First-principles data

Lu4Se3S in Pm-3m, neutral Lu vacancy (next to 6 Se), 32-atom cell, from the pure elements; optB88-vdW (remark: doubtful: it includes the strain energy of another functional's geometry); formation energy E_f -0.75 eV
SrLaTeSe in R3m, neutral Te vacancy, 28-atom cell, from the pure elements; DFT (r2SCAN); formation energy E_f 4.46 eV
Zr4N in Pm-3m, neutral N vacancy, N-rich limit, 40-atom supercell; vdW-DF-C09 (remark: doubtful: it includes the strain energy of another functional's geometry); formation energy E_f 4.84 eV
ordered Ge0.2Si0.8O2 in F222, neutral Ge-on-Si antisite, 30-atom host supercell, chemical potentials taken from the elemental phases; DFT (r2SCAN); formation energy E_f 3.94 eV